| crystal | symmetry | theory | remark | magnetic moment per atom [μB per atom] |
|---|---|---|---|---|
| Al2VO3(OH)3 | P212121 | r²SCAN+U+rVV10 | the magnetic order is undecided | 0.00 |
| SmCoBi | F4̄3m, cubic | r²SCAN | 4f moments left out | 0.00 |
| Ba2MoF6 | Cmce | r²SCAN+U | the magnetic order is undecided | 0.44 |
| NiPdPt₂O₆ | Pbam, orthorhombic | r²SCAN+U | - | 0.00 |
| NdCuZnP₂ | P2/m, monoclinic | GGA-PBE | 4f moments left out | 0.00 |
| magnesium iodate | P2₁, monoclinic | r²SCAN+rVV10 | - | 0.00 |
| KMnCrCl₆ | Pc, monoclinic | GGA-PBE | - | 0.89 |
| Co₂MnSe₄ | Fd3̄m, cubic | r²SCAN+rVV10 | - | 0.00 |
| AgHgCl3 | R3c | r²SCAN+rVV10 | - | 0.00 |
| ordered V₃Sn₀.₅Si₀.₅ | Pm3̄, cubic | GGA-PBE | - | 0.00 |
| Hg₃BeTe₂Cl₄ | Cc, monoclinic | r²SCAN+rVV10 | - | 0.00 |
| SmIr₂P₂ | P3₁21, trigonal | r²SCAN | 4f moments left out | 0.00 |